[RPBE//r2SCAN+rVV10] clean (0001) facet of Ru, H2 adsorbed on a full inhibitor layer of bis(dimethylamino)dimethylsilane (bound by SiMe2(NMe2)2 → SiC6H17N2* + ½ H2; 1.9 per nm²), lateral cell area: 1.57 nm² (remark: r2SCAN+rVV10 missed its lab check on layers' densities and losses; the reference surface relaxed to a lower form): molecular adsorption energy (negative if bound) = 0.12 eV
[HSE06-D3(BJ)//r2SCAN+rVV10] a-Si₃N₄ surface bearing 4.3 NH₂ groups and 4.3 NH groups per nm², reaction N-H* + MoO2(acac)2 → N-MoO2(acac)* + Hacac (MoO2(acac)2 = bis(acetylacetonato)dioxomolybdenum) at a full inhibitor layer of acetic acid (bound by AcOH + NH2* → C2H3O2* + NH3; 4.3 per nm²), lateral cell area: 1.16 nm² (remark: not checked against measurements; an unconfirmed saddle; its edge-sharing tetrahedra may be unusually reactive; one patch of a glass that a learned potential made; the slab has a lower form): transition-state energy (relative to the separated reactants) = 1.18 eV, activation barrier (from the adsorbed state) = 2.29 eV, shift of the transition-state energy by the inhibitor (inhibited less uninhibited surface, each at its best site) = 1.88 eV
[RPBE on rescaled r2SCAN geometries] Ir [Fm3̄m], suspended (110)-oriented film, 2.32 nm in thickness,, 17-layer slab: density of states at the Fermi level = 1.15 states/(eV atom)
[ωB97M(2)//PBE0-D3(BJ)] the gas-phase reaction NbF5 + H2 → NbHF4 + HF (remark: not checked against measurements): reaction enthalpy at 298 K = 155.7 kJ/mol
[HSE06] InP, point defect V_P, overall spin moment 0 μB when the defect charge is +1, 1 μB when it is 0 (remark: one charge is never the lowest (negative U); from an extrapolated curve; such barriers missed their lab check, and real ones can be far lower): classical capture barrier from the configuration-coordinate curves (hole capture at charge 0) = 1.36 eV
[r2SCAN+rVV10] free-standing Hf₀.₅Zr₀.₅O₂ slab (parent phase: polar orthorhombic Pca21, orientation: (010), cation layers: 6), polar axis c, Hf and Zr in alternate planes, in-plane lattice relaxed, with areas as cut, bare (remark: the same calculation in HSE06 missed its lab check; the k-mesh can miss a band edge): ionisation energy (from the bulk band edge, mean of both faces) = 7.81 eV
[ωB97X-D3(BJ)] gaseous SiCl(NMe2)3⁺, doublet, cation of: chlorotris(dimethylamino)silane: Si-Cl distance = 2.021 Å, shortest Si-N distance (center to ligand) = 1.670 Å, longest Si-N distance (center to ligand) = 1.747 Å, smallest Cl-Si-N angle = 109 degrees, largest Cl-Si-N angle = 117 degrees, smallest N-Si-N angle = 97 degrees
[harmonic transition-state theory on optB88-vdW//rev-vdW-DF2] SiClOCH(CH₃)₂_ad → SiOCH(CH₃)₂_ad + Cl_ad on TiSi₂(021) (C49 phase, Si termination, axes b > c > a) (remark: the same calculation in rev-vdW-DF2 missed its lab check on barriers; the surface itself rearranges; the barrier may be too low, as DFT didn't follow the whole path): log10 of the forward rate constant in s⁻¹ (200 °C) = 9.5, log10 of the forward rate constant in s⁻¹ (300 °C) = 10.1, log10 of the forward rate constant in s⁻¹ (400 °C) = 10.4, log10 of the backward rate constant in s⁻¹ (300 °C, per site at unit coverages) = 5.8